r²SCAN run on Ga4Bi3Sb in I-42m, #121 finished: magnetization M = 0.00 μB/atom
r²SCAN run on SrLaSn2SiP3S12 in P1, #1 finished: magnetization M = 0.00 μB/atom
r2SCAN+rVV10 run on Sr3PbSe2S2 in P4/mmm, #123 finished: magnetization M = 0.00 μB/atom
r²SCAN run on SrSbO2Br in Cmcm finished: magnetization M = 0.00 μB/atom
r2SCAN+rVV10 run on Nd14Bi6O15 in Immm, #71 (remark: 4f moments left out) finished: magnetization M = 0.00 μB/atom
r²SCAN run on Li6Cd5SnSb4 in I-4 finished: magnetization M = 0.00 μB/atom
r²SCAN run on Cu7MgGe8O24 in P2/m, #10 finished: magnetization M = 0.00 μB/atom
r²SCAN run on CrNi in P4/mmm finished: magnetization M = 0.10 μB/atom
r²SCAN run on LaTa3O9 in Pnma, #62 finished: magnetization M = 0.00 μB/atom
r²SCAN run on Ca3Y2Cu5O10 in P4/mmm (remark: the magnetic order is undecided) finished: magnetization M = 0.00 μB/atom
r2SCAN+rVV10 run on (NH4)6Zn6RhF21 in R-3, #148 finished: magnetization M = 0.00 μB/atom
r²SCAN run on Ba2Pt2Zn in I4/mmm, #139 finished: magnetization M = 0.00 μB/atom
r2SCAN+rVV10 run on Rb3KGa4O8 in P2_12_12_1, #19 finished: magnetization M = 0.00 μB/atom
GGA-PBEsol run on MgPdSn in F-43m, #216 finished: magnetization M = 0.00 μB/atom
r²SCAN run on LiCaTiTaO6 in P-1, #2 finished: magnetization M = 0.00 μB/atom
r²SCAN run on silver metasilicate (Ag2SiO3) in P2_12_12_1, #19 finished: magnetization M = 0.00 μB/atom
r2SCAN+rVV10 run on Tb2CoGeO6 in R-3, #148 (remark: 4f moments left out; the magnetic order is undecided) finished: magnetization M = 0.30 μB/atom
r²SCAN run on Mg5SiAs2 in R-3m, #166 finished: magnetization M = 0.00 μB/atom
HSEsol run on Mg5Ge4Te9 in P-3m1, #164 finished: magnetization M = 0.00 μB/atom
r²SCAN run on Ge9O3N10 in P6_3/m, #176 finished: magnetization M = 0.00 μB/atom
r²SCAN run on ZnSn2Br6 in Cm finished: magnetization M = 0.00 μB/atom
r²SCAN run on Mg15Ti2O14NF4 in Pm finished: magnetization M = 0.00 μB/atom
r²SCAN run on thortveitite-type Sc2Ge2O7 in C2/m finished: magnetization M = 0.00 μB/atom
r²SCAN run on BaMgCdBiSb in P3m1, #156 finished: magnetization M = 0.00 μB/atom
r²SCAN run on LiZn3 in R32, #155 finished: magnetization M = 0.00 μB/atom
r²SCAN run on FeGeSi in Cmce, #64 finished: magnetization M = 0.00 μB/atom
r2SCAN+U run on fingerite (Cu11V6O26) finished: magnetization M = 0.00 μB/atom
r²SCAN run on TaRe2Al in Fm-3m, #225 finished: magnetization M = 0.00 μB/atom
r²SCAN run on Zn2BiSb3 in P2_1/c, #14 finished: magnetization M = 0.00 μB/atom
r2SCAN+U run on PdMoO4 in Cmmm, #65 finished: magnetization M = 0.00 μB/atom
GGA-PBEsol run on Nb4VO5 in P4/mmm, #123 (remark: the magnetic order is undecided) finished: magnetization M = 0.02 μB/atom
r²SCAN run on Ba3SnS in Pnma, #62 finished: magnetization M = 0.00 μB/atom